Calculated properties

| compound | symmetry | case | method | remark | result |
|---|---|---|---|---|---|
| bcc elemental iron | Im-3m | (1 1 1) face, film thickness 7.2 Å | DFT-PBEsol | - | spin polarisation near the Fermi level 8.10 %; largest spin moment on one atom 2.717 μB |
| FeCo3 | P-6m2 | (11-20) face, film thickness 3.7 Å | DFT-PBEsol | doubtful | spin polarisation near the Fermi level -73.33 % |
| Mn2GaSi | Pmn21 | (1 0 0) face, film thickness 5.8 Å | DFT-PBE | - | spin polarisation near the Fermi level -56.16 %; largest spin moment on one atom 3.192 μB |
| Heusler Co2MnSi | - | tin replacing silicon (Sn_Si), sublattice concentration 1/8 | DFT-r2SCAN | doubtful: the average over energy may be far from the value at the Fermi level itself, and can even change the other way | spin polarisation near the Fermi level 87.00 % |
| B2 iron rhodium | Pm-3m | (1 1 0) face, film thickness 10.6 Å | DFT-PBE | - | spin polarisation near the Fermi level -67.32 %; largest spin moment on one atom 3.272 μB |
| CoAgAl2 | P4/mmm | (110) surface, 8.1 Å film | DFT-PBEsol | doubtful | spin polarisation near the Fermi level -5.38 % |
| C14 Laves phase TiFe2 | - | molybdenum replacing iron (Mo_Fe) (site 2 of 2), Mo doping level: 12.5% | DFT (LDA) | - | spin polarisation near the Fermi level -7.89 %; net spin moment of the cell 5.772 μB; largest spin moment on one atom 1.012 μB |
| L10 NiFe | - | (1 1 0) face, film thickness 8.7 Å | DFT-PBE | doubtful | spin polarisation near the Fermi level -58.36 % |
| SrMg4Ti | P-6m2 | neutral Sr vacancy, 36-atom cell | DFT (LDA) | - | spin polarisation near the Fermi level -4.97 %; largest spin moment on one atom 0.651 μB |
| In (indium metal) | - | (001)-oriented film, approximately 7 Å thick, with Fe on the outermost In sites | DFT-r2SCAN | - | spin polarisation near the Fermi level -30.13 %; largest spin moment on one atom 2.987 μB |
| FeCoPtNi | P4mm | (110) surface, 3.7 Å film | DFT (LDA) | - | spin polarisation near the Fermi level -57.64 % |
| Co3Ni3Sb2 | P4mm | Cu substituting for Ni (next to 4 Co, 4 Ni and 4 Sb), 16.7% Cu | DFT-PBEsol | doubtful: the average over energy may be far from the value at the Fermi level itself, and can even change the other way | spin polarisation near the Fermi level -11.84 % |